Compound & Symmetry & System & Method & Remark & Mean initial-state C 1s binding energy shift of 3 atoms at 2.4 Å from the defect centre, relative to the pristine crystal [eV] & Mean initial-state C 1s binding energy shift of 6 atoms at 3.2 Å from the defect centre, relative to the pristine crystal [eV] & Mean initial-state C 1s binding energy shift of 2 atoms at 3.8 Å from the defect centre, relative to the pristine crystal [eV] & C 1s XPS binding energy shift from the pristine host (initial-state approximation, one atom 3.9 Å away from the defect center) [eV] \\
\hline
4H-silicon carbide & P63mc & carbon monovacancy paired with germanium at the silicon position (VC–GeSi), 4H polytype, +2 charge state, at the C site with 4 Si neighbors at 1.89 Å and the Si site with 4 C neighbors at 1.89–1.90 Å & r2SCAN & such values missed their lab check & 1.07 & 1.05 & 1.06 & 1.08 \\